Simulation summary

When a ferroelectric o-phase (Pca21) Hf0.5Zr0.5O2 (001) layer between two grounded Mo (110) contacts (8 cation planes thick, ordered alloy, bcc Mo strained to fit the film, abrupt single-domain model, polarization counted from cubic fluorite, polarized from bottom to top, with one added H atom between cation planes 3 and 4 from the bottom, one per 79 Å², neutral cell) is calculated with r²SCAN+rVV10 (remark: not checked against measurements), the formation energy of the added H (relative to H2 at 0 K, uncorrected) is 1.22 eV, the number of electrons that the defect gives the bottom electrode's own atoms (Bader) is 0.16, the number of electrons that the defect gives the top electrode's own atoms (Bader) is 0.09 and the Bader charge of the added H is 0.58 e.

When a short-circuited Pt(111)/wurtzite Al0.67Sc0.33N(0001)/Pt(111) capacitor (8 cation planes thick, ordered alloy with zigzag chains of the rarer cation, fcc Pt strained to fit the film, abrupt single-domain model, polarized from bottom to top, with one added H atom in the layer of cation plane 6 from the bottom, one per 55 Å², neutral cell) is calculated with RPBE on r²SCAN+rVV10 geometries (remark: not checked against measurements), the formation energy of the added H (relative to H2 at 0 K, uncorrected) is 0.59 eV.

When a ferroelectric o-phase (Pca21) Hf0.5Zr0.5O2 (001) layer between two grounded W (110) contacts (8 cation planes thick, ordered alloy, bcc W strained to fit the film, abrupt single-domain model, polarization counted from cubic fluorite, polarized from bottom to top, with one added H atom between cation planes 7 and 8 from the bottom, one per 79 Å², neutral cell) is calculated with r²SCAN+rVV10 (remark: not checked against measurements), the formation energy of the added H (relative to H2 at 0 K, uncorrected) is 0.79 eV, the number of electrons that the defect gives the bottom electrode's own atoms (Bader) is 0.05, the number of electrons that the defect gives the top electrode's own atoms (Bader) is 0.13 and the Bader charge of the added H is 0.61 e.